Calculations on Al2YSc2N5 [#160] with r2SCAN+D3(BJ) yield a formation energy of -1.8 eV atom⁻¹. Calculations on ZnRbCsTe [#216] with PET-OMat-S (machine-learned potential) yield a formation energy of -0.6 eV atom⁻¹. With PET-MAD-S 1.6 (machine-learned potential), we obtain for KHg2AlS4 [I222] a formation energy of -0.9 eV atom⁻¹. Calculations on YHfN2 [R-3m] with r2SCAN+D3(BJ)-ATM yield a formation energy of -2.0 eV atom⁻¹. Calculations on Ti3MoAl2 [P-3m1] with HSE (remark: doubtful: it includes the strain energy of another functional's geometry) yield a formation energy of -0.4 eV atom⁻¹. With SevenNet-l3i5 (machine-learned potential), we obtain for HgCd2S2Te [#119] a formation energy of -0.4 eV atom⁻¹. With GGA-PBEsol, we obtain for BaRbAs [#194] a formation energy of -0.8 eV atom⁻¹. Calculations on Tl2SeI4 [I4/mmm] with SCAN (remark: doubtful: it includes the strain energy of another functional's geometry) yield a formation energy of -0.5 eV atom⁻¹. With r²SCAN, we obtain for CdZnPt8Co2 [#139] a formation energy of -0.2 eV atom⁻¹. With r²SCAN, we obtain for W2Pt [I4/mcm] a formation energy of 0.1 eV atom⁻¹. With r²SCAN, we obtain for Al5In2P7 [#119] a formation energy of -0.6 eV atom⁻¹. With optB86b-vdW, we obtain for GaHfSe [#129] a formation energy of -0.9 eV atom⁻¹. With RPA@r2SCAN, we obtain for FeVNb2Ti2 [#12] a formation energy of 0.0 eV atom⁻¹. Calculations on PdNiMo2Ti8 [#139] with r²SCAN yield a formation energy of -0.2 eV atom⁻¹. With r2SCAN+SOC, we obtain for In2ZnLaAg [#119] a formation energy of -0.4 eV atom⁻¹. With GGA-PBEsol, we obtain for AlGaInP3 [#186] (remark: doubtful: two programs disagree under PBEsol) a formation energy of -0.4 eV atom⁻¹.